r²SCAN+rVV10 on rescaled r²SCAN geometries predicts that an interstitial carbon atom in orthorhombic NiSi (space group Pnma) (p(CH4) = p(H2) = 1 bar, assuming no compound formation) (remark: not checked against measurements) has a log10 of the carbon solubility (atoms per host atom) at 100 °C of -48.9, a log10 of the carbon solubility (atoms per host atom) at 400 °C of -24.8 and a log10 of the carbon solubility (atoms per host atom) at 800 °C of -13.3.